Calculated properties

Within r2SCAN+rVV10, KCu2VBr8 [P-1] is found to have a m* of holes at 6° from the a-axis of 4.9 mₑ, an effective mass of holes at 17° to the c-axis of 7.8 mₑ and an effective mass of holes at 17° to the ac-plane normal of 15 mₑ. Within r2SCAN+rVV10, HfGeBr6 [C2/m] is found to have a hole mass 2° off [101] of 0.26 mₑ, a [10−1] hole mass of 0.63 mₑ and an effective hole mass parallel to b of 3.2 mₑ.